We ran r²SCAN on Au₂Ga₂Zn (P3̄m1, No. 164) and found that its absolute value of the nuclear quadrupole coupling constant of gallium is 18.8 MHz and its highest ν_NQR(Ga) is 9.38 MHz.
When AgSO4 (P-1) is calculated with HSE, the theoretical direct band gap is 2.02 eV.
When NbPtZr₂ (P4/mmm, No. 123) is calculated with r²SCAN, the first-neighbor distance r(Zr–Nb) is 2.91 Å and the first-neighbor distance r(Zr–Pt) is 2.91 Å.
When AgAl₄PdSr₂ (Amm2, No. 38) is calculated with r²SCAN, the V/N is 23.1 Å³/atom.
When NbMn4P2 (P42/mnm) is calculated with r²SCAN, the V/N is 12.4 Å³/atom.
We ran r²SCAN on Y2Rh5P2 (P4/mmm) and found that its R at λ = 450 nm is 55 %, its R at λ = 550 nm is 58 %, its R at λ = 633 nm is 58 % and its R at λ = 650 nm is 58 %.
When NiMn2SnO6 (P1) is calculated with r²SCAN+U, the C45 is -0.8 GPa, the C46 is 2.8 GPa and the C56 is 6.2 GPa.
When Heusler GeMnRu₂ is calculated with r²SCAN, the R at λ = 450 nm is 52 %, the R at λ = 550 nm is 53 %, the R at λ = 633 nm is 52 % and the R at λ = 650 nm is 53 %.
When Nb2Rh2GaBi (I-42d) is calculated with r²SCAN, the m_e* (DOS) is 0.50 m0, the effective density of states in the conduction band at 300 K is 8.9e+18 per cm³, the CB1–CB2 separation is 0.00 eV, the m_h is 0.68 m0, the valence-band density-of-states effective mass is 1.2 m0 and the valence-band effective DOS at 300 K is 3.2e+19 per cm³.
When CdBeS2 (I-42d) is calculated with r²SCAN shifted to the HSE06 gap, the photon energy hν at the 1 per micron onset of direct absorption is 3.63 eV, the theoretical excess of the optical onset over the energy gap is 0.11 eV, the photon energy hν at the 10 per micron onset of direct absorption is 4.44 eV, the 589 nm absorption coefficient due to k-conserving transitions is 0.00 per μm and the theoretical maximum power conversion efficiency of a 0.5 μm thick solar cell from direct absorption is 0.9 %.
When O₈RbSe₂Tb (P3̄, No. 147) is calculated with r²SCAN (remark: 4f levels left out), the theoretical direct band gap is 4.88 eV.
When TaZn2Ga (P4/mmm) is calculated with r²SCAN, the first-neighbor distance r(Ta–Ga) is 2.73 Å and the shortest Zn–Zn distance is 2.73 Å.
When GeNi₇ (P6̄m2, No. 187) is calculated with r²SCAN, the formation energy per atom is -0.07 eV per atom.
When BaSrCa2 (Cmcm) is calculated with r²SCAN, the shear modulus of elasticity is 8.0 GPa, the E-modulus is 19.9 GPa, the transverse contraction ratio is 0.25, the D_calc is 2.44 g/cm³, the modulus of hydrostatic compression is 13.1 GPa and the universal anisotropic index is 0.47.
When AuO₆RhTe (P3̄1c, No. 163) is calculated with r²SCAN, the incompressibility is 142 GPa.
When Fe₅Sn (Cmmm, No. 65) is calculated with r²SCAN, the unscreened Drude ħω_p is 5.70 eV, the minimum unscreened plasma energy over polarizations is 5.61 eV, the lowest plasmon energy is 15.37 eV, the localised surface plasmon Q factor (−ε_1/ε_2) for 633 nm light is 0.25, the total solar absorptance of an opaque surface is 38 % and the visible light transmission (VLT) through a 10 nm film is 28 %.
When Au₅CaMg (I4̄m2, No. 119) is calculated with r²SCAN, the plasma energy is 5.08 eV, the v_F,rms is 7.66 ×10⁵ m/s, the ρλ is 15.5 ×10⁻¹⁶ Ω m², the lowest free-carrier plasma energy is 4.85 eV, the maximum plasma frequency is 5.19 eV and the ρλ product along the best axis is 15.5 ×10⁻¹⁶ Ω m².
When CoMnO₆Sr₂ (I4/mmm, No. 139) is calculated with r²SCAN+U, the ρ × λ (worst axis) is 21.0 ×10⁻¹⁶ Ω m² and the transport spin polarisation is 43 %.
We ran r²SCAN on GeO₃Rb₂ (P2₁/c, No. 14) and found that its m_e* (DOS) is 0.44 m0, its effective density of states in the conduction band at 300 K is 7.2e+18 per cm³, its CB1–CB2 separation is 0.56 eV, its valence-band density-of-states effective mass is 24 m0, its valence-band effective DOS at 300 K is 3e+21 per cm³ and its energy separation between the two highest valence bands is 0.00 eV.
When Bi₃InSe₆ (Cmc2₁, No. 36) is calculated with r²SCAN+rVV10 shifted to the HSE06 gap, the long-wavelength refractive index is 3.76, the ε_inf is 14.1, the optical constant n at 589 nm is 5.10, the static electronic birefringence is 0.199, the birefringence at 589 nm is 0.639 and the photon energy hν at the 1 per micron onset of direct absorption is 1.64 eV.
We ran r²SCAN+U on KTlNiF6 (P-31c) and found that its m_e* (DOS) is 0.66 m0, its effective density of states in the conduction band at 300 K is 1.3e+19 per cm³, its energy offset of the next same-spin conduction band is 0.23 eV, its opposite-spin CB edge relative to the overall CB minimum is 0.05 eV, its valence-band density-of-states effective mass is 31 m0 and its valence-band effective DOS at 300 K is 4.3e+21 per cm³.
We ran r²SCAN on Hf₃ScZn₈ (P3m1, No. 156) and found that its Sc 3d PDOS at E_F (states/eV/Sc atom) is 1.48, its Hf 5d PDOS at E_F (states/eV/Hf atom) is 1.33 and its Zn 3d PDOS at E_F (states/eV/Zn atom) is 0.019.
When In₃Nb₃Rh₂ (P6̄2m, No. 189) is calculated with r²SCAN, the DOS at E_F is 0.42 per eV per atom.
We ran r²SCAN shifted to the HSE06 gap on BaF₇Ta (P2₁/m, No. 11) and found that its refractive index at 589 nm for light polarized at 10° to a is 1.56, its refractive index along the b axis at 589 nm is 1.56 and its refractive index at 589 nm for light polarized nearly perpendicular to the ab plane is 1.57.